{"formula": "Au5Co", "sg": "Cmmm", "xc": "AM05", "remark": "not the ground state; doubtful: it relaxed to a cell whose proportions differ from the given one's by over 8%", "calculated bandgap energy [eV]": 0.00}